Calculated properties

Sn(NEtMe)4 adsorbed on bare Cu(111), undissociated, 0.67 molecules/nm² by rev-vdW-DF2 (remark: partly dissociated, with a bond stretched by over 18%; at best metastable, as a reacted form is lower in r2SCAN+rVV10) -> shortest bond from adsorbate N to surface Cu 2.02 Å